Zn(C2H5)2 adsorbed on Ru(0001) precovered with 3.1 Me-amd per nm², 1.59 nm² cell, Me-amd: N,N'-dimethylacetamidinate
functional: rev-vdW-DF2
q_Bader(ads): -0.26 e
change in surface work function after adsorption: 0.27 eV
highest unscaled harmonic adsorbate frequency ω_max: 3018 cm^-1

clean (-111) face of HfO2 in the monoclinic phase, C atom (in C11H10Co2O5; bonded to O and Co, and to Hf of the surface) of the adsorbed product of the step CCTBA → CO* + C11H10Co2O5* (CCTBA dissociates at its Co-C bond), coverage 0.76 per nm²
functional: r²SCAN ΔSCF on r²SCAN+rVV10 geometries
remark: not checked against measurements; the product may have lower forms; less sure, as electrons probably drifted into a level that the hole pulls down
core-level C 1s binding-energy shift (relative to C bonded to O and Co in gaseous CCTBA, a mean over 6 such atoms): -0.91 eV
final-state (screening) part of the C 1s shift (relative to C bonded to O and Co in gaseous CCTBA, a mean over 6 such atoms): -1.20 eV

HF2⁻-mediated cleavage of the Si-O bond of Si(OH)F2-OH in water, 3 further explicit waters, etchant at 1 mol/L, associative path
functional: B3LYP-D4/C-PCM
remark: this method missed its lab check
ΔG at 25 °C from the lower to the upper of the two points defining the ωB97M-V barrier: 24.5 kJ mol⁻¹

N2 adsorbed on Si-terminated tetragonal WSi2(112) precovered with 14.5 Si per nm², 1.24 nm² cell
functional: rev-vdW-DF2
remark: this method missed its lab check on clean surfaces; the surface itself rearranges; the layer rearranges into a lower form than its reference; an adsorbed state may be short-lived; the search may have missed a lower arrangement of the layer
adsorption energy E_ads (negative = bound): -0.31 eV
shift in adsorption energy vs. the clean surface (positive if weaker): -0.19 eV

α-cristobalite SiO2(101) with 4.9 single silanols per nm², band of the O-H stretch of weakly hydrogen-bonded OH bonded to Si (the higher in wavenumber of 2 such; 2 modes per cell) at the reacting site before the step O-H* + SiMe3(NEt2) → O-SiMe2(NEt2)* + CH4, 1.6 nm² cell
functional: r²SCAN+rVV10
remark: such values missed their lab check in r2SCAN+rVV10; rough for a hydrogen-bonded group
fundamental frequency in the Morse oscillator model: 3582 cm^-1

clean Si(001)-2×1, band of the Sn-H stretch of SnH3 bonded to Ge (one mode per cell) at the reacting site after the step SnH4(g) → SnH3* + H* (at neighbouring atoms of two dimers in one row (bare Ge and bare Ge)), 2.4 nm² cell
functional: r²SCAN+rVV10
remark: not checked against measurements; the product may have lower forms
integrated IR absorption intensity per cell, polarised along the surface normal: 22 km/mol

an O vacancy with added NH near the interface of HfO2/SiO2 on Si(001) (model 2), 0.0 Å into the Si from interface 1, the upper (001) face of Si against SiO2
functional: r2SCAN meta-GGA
remark: one site in one model; one charge is only metastable; the passivant doesn't stay bonded at the defect; the same calculation in HSE06 missed its lab check
+1/0 trap level above the silicon valence band edge: -1.52 eV
0/-1 trap level above the silicon valence band edge: 2.38 eV
0/-2 trap level above the silicon valence band edge: 1.70 eV
-1/-2 trap level above the silicon valence band edge: 1.02 eV

gas-phase reaction CH3C(CH3)NCHCH2 → CH3C(CH2)NCHCH2 + H
functional: a collision-limit estimate on CCSD(T)//PBE0-D3(BJ) with Lindemann falloff
remark: not checked against measurements
log₁₀ kub (s⁻¹), upper bound at T = 300 °C and p(N2) = 100 Pa: -16.4

shorted HfO2 FeCAP (Pca21 phase, (001) orientation) with IrAl(110) on both sides, 8 cation planes thick, CsCl-type IrAl strained to fit the film, abrupt single-domain model, polarization counted from cubic fluorite
functional: PBEsol on r²SCAN+rVV10 geometries
remark: the same calculation in r2SCAN+rVV10 missed its lab check; sensitive to the k-mesh; includes any change in the interface's bonding
electron barrier change ΔΦn upon polarization switching (away from the electrode minus toward it): -0.27 eV

wurtzite AlN alloyed with Ga and La at 4.17% and 4.17% of the cation sites, respectively, stress-free, one quasi-random Al44Ga2La2N48 cell, lowest unconstrained path found for polarization reversal in 48 formula units
functional: r²SCAN+rVV10
transition-state volume per cation: 22.02 Å3
(c/a)_TS: 1.627
calculated Eg (at the transition state): 3.4 eV

an O vacancy near the interface of Al2O3 on In-terminated InP(001), 5.8 Å into the amorphous Al2O3 from interface 2, the lower cation-terminated (001) face of InP against Al2O3, at a site bonded to 3 Al, Fermi level at the VBM of InP, against O2 molecules
functional: HISS
remark: one site in one model; not checked against measurements
defect formation energy in charge state +1: 5.34 eV
defect formation energy in charge state 0: 6.77 eV

transition state in the aqueous cleavage of the Ge-Ge bond of GeH2(GeH3)-GeH3 (a cluster model of germanium) by HF, 6 further explicit waters, etchant at 1 mol/L, direct path with no adduct; at this point: Ge-F forms, Ge-Ge breaks and H transfer
functional: B3LYP-D4/C-PCM
Ge–Ge_LG distance (LG: leaving group): 3.475 Å
imaginary frequency (absolute value): 925 cm^-1
forming Ge–F bond distance: 1.852 Å
angle between the incoming and leaving groups at the reaction center: 172 deg

Si(GeH3)(OH)2–GeH3 + H2O (aqueous Si–Ge cleavage, SiGe cluster model), 4 further explicit waters, in pure water, associative path
functional: ωB97M-V/C-PCM//B3LYP-D4
remark: this method missed its lab check; the change with temperature is unreliable; ωB97M-V's barriers for Ge and SiGe are far above those from measured etch rates
lg(k/s⁻¹) per bond from Eyring theory in pure H2O at 80 °C: 0.3
lg(k/s⁻¹) per bond from Eyring theory in pure H2O at 160 °C: 0.8

ScSi(010) slab containing one Sc_Si antisite defect 2.1 Å from its Sc-terminated surface, axes c < a < b, Sc relaxes off the site
functional: rev-vdW-DF2
remark: a host atom moved far off its site
signed vertical distance of Sc above the clean slab's top atoms: -1.45 Å
off-site displacement of Sc: 0.89 Å
minimum Sc–Si interatomic distance: 2.67 Å
nearest Sc–Sc distance for the Sc atom: 2.82 Å
Bader effective charge of Sc: 0.45 e
maximum host-atom displacement: 1.48 Å

anatase-phase TiO2 in which 3 P and 1 Li replace Ti atoms in a cell of 16 formula units, lowest arrangement found, stress-free, space group P1, the ideal anatase cell's axes a ≤ b
functional: DFT-LDA
remark: not checked against measurements
lattice parameter a: 3.716 Å
cell parameter along the b axis: 3.764 Å
c lattice parameter: 9.818 Å
V/Z: 34.29 Å3
largest deviation of α, β or γ from 90°: 2.9 deg

amorphous mixed oxide of indium, gallium and zinc in the atomic proportions 5:1:3, Zn atom (bonded to 4 O; 3.46 Å from the defect) at interstitial H (charge -1; as a hydroxyl; nearest metals Zn at 2.6 Å, Zn at 2.6 Å, In at 2.6 Å, In at 2.6 Å and Ga at 2.7 Å)
functional: LAK on r²SCAN geometries
remark: such values missed their lab check; a learned potential made the glass; metals trap two of the electrons, and in HSE06 such forms are almost never as stable as charge +1; includes a lasting rearrangement of the glass
⁶⁷Zn quadrupolar coupling constant C_Q: -12.5 MHz

am-Ga2O3, Ga atom (bonded to 5 O at 1.82 to 2.21 Å), defect-free, quenched sample 7
functional: r²SCAN with semicore states
remark: such values missed their lab check; a learned potential made the glass; the sign means little, as η is near 1
⁷¹Ga C_Q: 17.0 MHz

amorphous Ga-Zn-O with Ga:Zn = 1:5, O atom (bonded to 1 Ga and 2 Zn; 2.72 Å from the defect) at an O vacancy (charge 0; the missing O was bonded to 1 Ga and 3 Zn; nearest metals Zn at 1.4 Å, Zn at 1.8 Å, Zn at 1.9 Å, Ga at 3.0 Å and Zn at 3.4 Å)
functional: r2SCAN meta-GGA
remark: not checked against measurements; a learned potential made the glass; includes a lasting rearrangement of the glass; with the core hole its sign may differ
initial-state ΔBE(O 1s) vs. the O mean in the defect-free film: -0.06 eV
ΔEB(O 1s, initial state) with respect to the same site in the defect-free cell: 0.26 eV

reaction Cu(dmap)2* → Cu(dmap)* + dmap* on Al-terminated θ-CuAl2(001) precovered with 16.4 H per nm², 1.83 nm² cell, dmap: 1-dimethylamino-2-propoxide
functional: rev-vdW-DF2
remark: this method missed its lab check on clean surfaces' barriers; the surface itself rearranges; the layer rearranges into a higher form than its reference, and a lower one may exist; may include a further rebuilding of the surface
ETS relative to the gas-phase reactant: -3.54 eV

CuAu-I ordered InGaAs2, Ir-on-Ga substitution, In and Ga in alternate (001) planes (the real alloy is mostly random), charge +2, atom: As with 1 Ir at 2.37 Å, 1 Ga at 2.56 Å and 2 In at 2.70 Å, 2.4 Å from the defect
functional: r2SCAN meta-GGA
QTAIM atomic charge of As in the ground state: -0.36 e
shift in the QTAIM atomic charge of As from its value in the defect-free crystal: 0.33 e

gas-phase dissociative electron attachment e⁻ + MgCp(vinyl) → MgCp⁻ + C2H3
functional: CCSD(T)//ωB97X-D3(BJ)
remark: not checked against measurements
thermodynamic threshold energy at 0 K: 2.17 eV

amorphous In-Ga-O with In:Ga = 1:2, O atom (bonded to 2 In and 1 Ga at 1.91 to 2.23 Å), defect-free, quenched sample 7
functional: r²SCAN with semicore states
remark: such values missed their lab check; a learned potential made the glass
¹⁷O NMR quadrupolar coupling parameter C_Q: -2.65 MHz

SiO2-on-silicon system with (110) substrate orientation, O atom (bonded to 3 Si at 1.76 to 1.81 Å; 2.4 Å from the defect's centre; 0.3 Å into the Si from the interface) at interstitial H (charge +1; 0.1 Å into the amorphous SiO2 from the interface) in a stack
functional: r²SCAN ΔSCF on HSE06 geometries
remark: atoms' shifts narrowly missed their lab check; one small model of the interface; atoms move off their sites
O 1s binding energy shift with respect to the same atom without the defect: 2.32 eV

pyridine adsorbed on AlN(0001), with three F for every four top Al atoms, coverage 1.00 per nm², intact
functional: ωB97M-V//r²SCAN+rVV10
remark: not checked against measurements; the slab has an unscreened polarization field; a bond of the surface opens
adsorption energy (negative if bound): -2.28 eV